Computed values

When Li2ZnSnS4 (I-4) is calculated with r²SCAN, the ε_elec from r2SCAN is 4.69.